Calculated properties

| crystal | symmetry | case | functional | distance between the Mo-Mo neighbours that the load stretches most (at 0% tensile strain) [Å] | distance between the Mo-Mo neighbours that the load stretches most (at 1% tensile strain) [Å] | distance between the Mo-Mo neighbours that the load stretches most (at 2.5% tensile strain) [Å] | distance between the Mo-Mo neighbours that the load stretches most (at 5% tensile strain) [Å] | distance between the Mo-Mo neighbours that the load stretches most (at 7.5% tensile strain) [Å] | distance between the Mo-Mo neighbours that the load stretches most (at 10% tensile strain) [Å] |
|---|---|---|---|---|---|---|---|---|---|
| molybdenum | Im-3m | periodically ordered alloy containing 1 Si_Mo per 16 Mo lattice sites, neutral Mo₁₅Si supercell, space group Pm-3m, uniaxial tension along [100], transverse stresses relaxed | r2SCAN | 3.130 | 3.160 | 3.206 | 3.281 | 3.358 | 3.437 |